| Crystal | Symmetry | System | Method | Surface energy σ [J m⁻²] |
|---|---|---|---|---|
| TiWSiGe3(100) surface | C2 | d_slab = 4.2 Å | GGA-PBEsol | 1.31 |
| USbSe(100) surface | P4/nmm | d_slab = 4.1 Å | r²SCAN | 0.60 |
| VAl2O5(001) surface | Cmcm | d_slab = 4.8 Å | GGA-PBEsol | 1.67 |
| SnCd2S2Se(11-20) surface | P3m1 | d_slab = 4.0 Å | PET-OMat-S (machine-learned potential) | 0.10 |